{"compound": "tetragonal TiV2MoO10", "space_group": "P4", "system": "neutral oxygen vacancy (next to 1 Mo), 28 atoms/cell", "method": "r2SCAN+rVV10", "remark": "doubtful: differences from other cells or methods may come from unequal k-meshes, smearings or other settings", "highest spin magnetic moment among all atomic sites [Bohr magnetons]": 0.921}
{"compound": "monoclinic BaAgCrTe3", "space_group": "P21/m", "system": "(010) slab, 8.5 Å thick film", "method": "PBEsol", "highest spin magnetic moment among all atomic sites [Bohr magnetons]": 3.119}